Crystal; Space group; System; Theory; Result
rhombohedral NaAg₂InCl₆; R3; -; r²SCAN; "cell length a 6.809 Å; unit-cell edge length c 18.16 Å"
orthorhombic YAlO₃; -; La incorporated on the Y sublattice, sublattice concentration 1/8; r²SCAN; substitution energy E_sub 0.60 eV
trigonal Ga₄AlBP₆; P3m1; -; r²SCAN; "cell length a 3.762 Å; unit-cell edge length c 18.51 Å"
trigonal CoAg; P3̄m1; Au incorporated on the Ag sublattice, sublattice concentration 1/18; N12; "average DOS within approximately ±0.4 eV of the Fermi level 0.784 states/eV per atom; spin polarisation near the Fermi level -61.19 %; total spin moment m_s of the cell 29.25 μB; maximum spin magnetic moment on a single atom 1.669 μB"
rhombohedral MoPd₄; R3̄m; (101̄1) face, slab thickness = 4.7 Å; r²SCAN+D3(BJ)-ATM; surface energy per unit area 2.12 J/m2
monoclinic Hf₅AlSn₂; C2/c; neutral Sn vacancy, supercell size: 32 atoms; r²SCAN; average DOS within approximately ±0.4 eV of the Fermi level 0.818 states/eV per atom
rhombohedral ZnIn₂GeO₆; R3; Mg incorporated on the In sublattice (site 1 of 2), sublattice concentration 1/8; HSE06; total spin moment m_s of the cell 1 μB
tetragonal VSiSb; P4/nmm; neutral N interstitial, supercell size: 24 atoms; HSE06; average DOS within approximately ±0.4 eV of the Fermi level 0.239 states/eV per atom